Within transition-state theory on rev-vdW-DF2//r2SCAN+rVV10, the reaction O-[C6H11]* + HfCl4 → O-HfCl3* + [C6H11]Cl at a full inhibitor layer of 3-hexyne (bound by hexyne + H* → C6H11*; 3.1 per nm²), less one molecule per cell, on H/O/TiN(111) with a full O layer on the next-layer N sites and an H:O ratio of 1:3, H sitting on O (cell footprint 1.62 nm², gas pressure set to 10 Pa) (remark: not checked against measurements; from a constrained structure, not a true saddle; the final products' energy is unknown; with estimated vibrations) is found to have a log10 of the site-normalized net reaction rate in s⁻¹ at 150 °C, with competing channels neglected of -40.7, a log10 of the site-normalized net reaction rate in s⁻¹ at 250 °C, with competing channels neglected of -33.3 and a log10 of the site-normalized net reaction rate in s⁻¹ at 350 °C, with competing channels neglected of -28.2.

Within transition-state theory on optB88-vdW//r2SCAN+rVV10, the reaction Co(CO)3(NO) → Co(CO)3* + NO* at a full inhibitor layer of butanethiol (bound by BuSH → C4H9S* + ½ H2; 6.1 per nm²), less one molecule per cell, on clean copper (111) surface (cell footprint 1.48 nm², gas pressure set to 10 Pa) (remark: not checked against measurements; a higher saddle may lie on the way; no saddle was found; the product can fall back, so it assumes a further step that takes 1 s; the products lie above the transition state; with estimated vibrations) is found to have a log10 of the site-normalized net reaction rate in s⁻¹ at 150 °C, with competing channels neglected of -27.9, a log10 of the site-normalized net reaction rate in s⁻¹ at 250 °C, with competing channels neglected of -25.0 and a log10 of the site-normalized net reaction rate in s⁻¹ at 350 °C, with competing channels neglected of -23.1.

Within transition-state theory on r2SCAN+rVV10, the reaction Hf(MeCp)2Me(OMe) → C14H19HfO* + H* (by C-H scission; Hf(MeCp)2Me(OMe) = methoxo(methyl)bis(methylcyclopentadienyl)hafnium) at a full inhibitor layer of aniline (bound by aniline → C6H6N* + ½ H2; 2.7 per nm²) on clean tungsten (110) surface (cell footprint 1.48 nm², gas pressure set to 10 Pa) (remark: not checked against measurements; assumes that the H is carried off; with estimated vibrations) is found to have a log10 of the site-normalized net reaction rate in s⁻¹ at 150 °C, with competing channels neglected of -0.8, a log10 of the site-normalized net reaction rate in s⁻¹ at 250 °C, with competing channels neglected of -1.5 and a log10 of the site-normalized net reaction rate in s⁻¹ at 350 °C, with competing channels neglected of -1.9.

The reaction O-[C3H9Si]* + MoO2Cl2 → O-MoOCl2(O[C3H9Si])* at a full inhibitor layer of (dimethylamino)trimethylsilane (bound by SiMe3(NMe2) + H* → SiC3H9* + C2H7N; 3.1 per nm²), less one molecule per cell, on monoclinic HfO₂(1̄11) hydroxylated to 2.3 OH/nm² at terminal sites and 2.3 OH/nm² at bridging sites (cell footprint 1.31 nm², gas pressure set to 10 Pa) was studied in transition-state theory on r2SCAN+rVV10 (remark: not checked against measurements; a higher saddle may lie on the way; the product can fall back, so it assumes a further step that takes 1 s; the reference layer relaxed to a lower form; with estimated vibrations), where its log10 of the site-normalized net reaction rate in s⁻¹ at 250 °C, with competing channels neglected equals 0.1, its log10 of the site-normalized net reaction rate in s⁻¹ at 400 °C, with competing channels neglected equals 0.1 and its log10 of the site-normalized net reaction rate in s⁻¹ at 550 °C, with competing channels neglected equals -1.1.

The reaction O-H* + Ru(EtCp)2 → O-Ru(EtCp)* + EtCpH (Ru(EtCp)2 = bis(ethylcyclopentadienyl)ruthenium) at a full inhibitor layer of (dimethylamino)dimethyl(octyl)silane (bound by SiMe2(nOct)(NMe2) + H* → SiC10H23* + C2H7N; 2.8 per nm²) on amorphous SiO2 with 4.1 OH per nm² (1.45 nm² cell, gas at 10 Pa) was studied in transition-state theory on rev-vdW-DF2//r2SCAN+rVV10 (remark: not checked against measurements; from a constrained structure, not a true saddle; one patch of a glass that a learned potential made; the final products' energy is unknown; the slab has a lower form; with estimated vibrations), where its log10 of the site-normalized net reaction rate in s⁻¹ at 150 °C, with competing channels neglected equals -85.8, its log10 of the site-normalized net reaction rate in s⁻¹ at 250 °C, with competing channels neglected equals -70.0 and its log10 of the site-normalized net reaction rate in s⁻¹ at 350 °C, with competing channels neglected equals -59.3.

The reaction Hf(NMe2)4 → C8H23HfN4* + H* (by C-H scission; Hf(NMe2)4 = tetrakis(dimethylamido)hafnium) at a full inhibitor layer of butyltrihydroxysilane (bound by Si(nBu)(OH)3 → SiC4H11O3* + ½ H2; 5.1 per nm²) on clean ruthenium (0001) surface (cell footprint 1.57 nm², gas pressure set to 10 Pa) was studied in transition-state theory on rev-vdW-DF2//r2SCAN+rVV10 (remark: not checked against measurements; from a constrained structure, not a true saddle; the final products' energy is unknown; with estimated vibrations), where its log10 of the site-normalized net reaction rate in s⁻¹ at 150 °C, with competing channels neglected equals -84.0, its log10 of the site-normalized net reaction rate in s⁻¹ at 250 °C, with competing channels neglected equals -69.2 and its log10 of the site-normalized net reaction rate in s⁻¹ at 350 °C, with competing channels neglected equals -59.2.

The reaction Si-H* + Ru(dmbd)(CO)3 → Si-Ru(CO)3(dmbd·H)* (Ru(dmbd)(CO)3 = tricarbonyl(2,3-dimethylbutadiene)ruthenium) on H-passivated Si(110) with a single H bonded to every outermost Si atom (cell footprint 1.25 nm², gas pressure set to 10 Pa) was studied in transition-state theory on r2SCAN+rVV10 (remark: this method missed its lab check on sticking probabilities; the product can fall back, so it assumes a further step that takes 1 s; with estimated vibrations), where its log10 of the site-normalized net reaction rate in s⁻¹ at 150 °C, with competing channels neglected equals -18.4, its log10 of the site-normalized net reaction rate in s⁻¹ at 250 °C, with competing channels neglected equals -17.5, its log10 of the site-normalized net reaction rate in s⁻¹ at 350 °C, with competing channels neglected equals -16.9 and its log10 of the site-normalized net reaction rate in s⁻¹ at 450 °C, with competing channels neglected equals -16.4.

Within transition-state theory on r2SCAN+rVV10, the reaction C3H9Si* + H2 → C3H10Si + H* at a full inhibitor layer of (diethylamino)trimethylsilane (bound by SiMe3(NEt2) → C4H10N* + SiC3H9*; 1.3 per nm²) on clean molybdenum (110) surface (cell footprint 1.54 nm², gas pressure set to 10 Pa) (remark: this method missed its lab check on layers' densities and losses; a barrierless path may exist; a lower path may exist; the adsorbed product is no minimum; the saddle may be that of another motion) is found to have a log10 of the site-normalized net reaction rate in s⁻¹ at 150 °C, with competing channels neglected of -6.6, a log10 of the site-normalized net reaction rate in s⁻¹ at 250 °C, with competing channels neglected of -2.5, a log10 of the site-normalized net reaction rate in s⁻¹ at 350 °C, with competing channels neglected of -1.6 and a log10 of the site-normalized net reaction rate in s⁻¹ at 450 °C, with competing channels neglected of -0.9.